Computed values

monoclinic ZrTi3Si4 (space group Cm) (-1% axial strain in the [100] direction) was studied in r²SCAN+D3(BJ), where its DOS within ~0.2 eV of EF equals 0.362 states/eV per atom, its strain energy Es equals 0.884 meV per atom and its uniaxial stress (+ tensile, − compressive) equals -1.771 GPa.

LiInS2 (space group R3m) was studied in PBEsol, where its average electron effective mass equals 0.18 m₀.

Within HSE06, monoclinic Ta2Se3 (space group P21/m) (ε_biax = +2.4% in the (100) plane, all other strains zero) is found to have a DOS within ~0.2 eV of EF of 0.275 states/eV per atom, a strain energy Es of 12.47 meV per atom and a mean in-plane stress σ∥ (positive = tensile) of 4.065 GPa.

Within PBEsol, monoclinic HfZrSn2O8 (space group C2) is found to have a static k value of 23.1.

tetragonal V3Nb (space group P4/mmm) was studied in SevenNet-l3i5 (machine-learned potential), where its C44 equals 33.12 GPa, its polycrystalline Poisson's ratio ν (Hill average) equals 0.395, its longitudinal wave velocity of the polycrystalline aggregate equals 5.828 km s⁻¹, its transverse wave speed cT in a polycrystalline solid equals 2.431 km s⁻¹ and its θD^el equals 333.5 K. When Nb0.25V0.75 (alloy, Im-3m) is measured, the Debye temperature is 319 K (calorimetric).

anti-NiAs-type niobium nitride (+1.5% axial strain in the [1-100] direction) was studied in HISS, where its frequency of the lowest Γ-point optical mode (negative values denote imaginary frequencies) equals 183.0 1/cm.

Within PBEsol, tetragonal Ta2Pd (space group P4/nmm) ([001], [100] shear strain component = +1.5%) is found to have a DOS within ~0.2 eV of EF of 0.807 states/eV per atom, a strain energy Es of 1.180 meV per atom and a shear stress τ of 1.472 GPa.

tetragonal MgAg2TiS4 (space group I-42m) was studied in SevenNet-l3i5 (machine-learned potential), where its bulk elastic modulus equals 54 GPa.

Within HSE06, tetragonal BeCdSi2P4 (space group I-4) is found to have a calculated band gap of 2.05 eV.

Within r²SCAN+D3(BJ), Sn4S5 (space group I4/m) (+2.4% biaxial strain in the (110) plane) is found to have a volume of 24.7 Å³/atom.

monoclinic ZnAl3 (space group C2/m) was studied in PET-MAD-S 1.6 (machine-learned potential), where its frequency of the lowest Γ-point optical mode (negative values denote imaginary frequencies) equals 67.45 1/cm.

Within PBEsol, tetragonal CdZnGe2Bi4 (space group I-4) (-4.5% biaxial strain parallel to (001)) (remark: without LO-TO splitting) is found to have a highest-frequency Γ mode without LO–TO splitting of 191 1/cm.

Within r2SCAN, orthorhombic SrCdZn2In (space group Imm2) is found to have a ΔHf of -0.29 eV atom⁻¹.

β-zirconium molybdate (ε = -2.25% along [001], all other strain components zero) was studied in r2SCAN, where its static k value equals 12.7.

trigonal TiNbNi2Zn2 (space group P-3m1) was studied in HSE06, where its volume equals 13.5 Å³/atom.

trigonal Hf3SSe5 (space group P31m) was studied in LDA, where its harmonic average of the effective mass of holes over crystal directions equals 0.259 m₀.